Computed values

With r2SCAN, we obtain for cubic Cu₂TaAl (Fm3̄m, no. 225) an average volume per atom of 13.9 Å³/atom.

Calculations on orthorhombic LiZrON (Pmmn, no. 59) with r2SCAN+rVV10 yield a formation energy of -2.35 eV per atom.